We ran LAK on r2SCAN geometries on an O atom (bonded to 1 In, 1 Ga and 1 Zn; to 2 Ga and 1 Zn without the defect; 3.05 Å from the defect) at an O vacancy holding one H (charge -1; as H on metal; the missing O was bonded to 1 In, 2 Ga and 1 Zn; nearest metals Ga at 1.8 Å, Ga at 2.1 Å, In at 2.3 Å, Zn at 2.4 Å and In at 3.7 Å) in glassy InGaZnO4 (remark: such values missed their lab check; a learned potential made the glass; metals trap two of the electrons, and in HSE06 such forms are almost never as stable as charge +1) and found that its ¹⁷O quadrupolar coupling constant C_Q is -4.64 MHz.